Calculated properties

## gas-phase protolysis Pt(CH3O)(CH3)2Cp + CH3OH → Pt(CH3O)2(CH3)Cp + CH4
transition-state theory with Eckart tunneling on r2SCAN-D4//ωB97X-D3(BJ) results
remark: the same calculation in ωB97M-V missed its lab check on rates; part of the path wasn't followed, so the barrier may be higher
common logarithm of the high-pressure limiting rate coefficient in cm³ molecule⁻¹ s⁻¹ at 100 °C: -32.5
common logarithm of the high-pressure limiting rate coefficient in cm³ molecule⁻¹ s⁻¹ at 200 °C: -28.8
common logarithm of the high-pressure limiting rate coefficient in cm³ molecule⁻¹ s⁻¹ at 300 °C: -26.3
common logarithm of the high-pressure limiting rate coefficient in cm³ molecule⁻¹ s⁻¹ at 400 °C: -24.5